First-principles data

We ran r2SCAN meta-GGA on As on N's site next to Zn on Ga's site in wurtzite GaN in P63mc (charge -1) (remark: such values missed their lab check) and found that its initial-state N 1s binding-energy shift from the perfect crystal (mean over 3 atoms 2.5 Å from the defect's centre) is -0.88 eV and its initial-state N 1s binding-energy shift from the perfect crystal (one atom 3.2 Å from the defect's centre) is -0.47 eV.